Calculated properties

1. the second intermediate in the aqueous cleavage of the Ga-As bond of Ga(OH)2(H2O)-AsH2 (a cluster model of GaAs) by HF, 6 further explicit waters, etchant at 1 mol/L, a path on which the metal first binds the new group; at this point: with the bond whole and a new group other than water on the metal: ωB97M-V/SMD//B3LYP-D4 WBI of the Ga–As bond to the leaving group 0.42, IAO charge on the central Ga atom 1.25 e, IAO partial charge of the leaving arsenic atom 0.29 e, new-bond Ga–F Wiberg index 0.50
2. IM2 (aqueous Ga–As cleavage by HF₂⁻, Ga(OH)₂(H₂O)-AsH₂ cluster model of GaAs), 3 further explicit waters, etchant at 1 mol/L, a path on which the metal first binds the new group; at this point: with the bond whole and a new group other than water on the metal: ωB97M-V/SMD//B3LYP-D4 WBI of the Ga–As bond to the leaving group 0.37, IAO partial charge of the leaving arsenic atom 0.27 e, new-bond Ga–F Wiberg index 0.45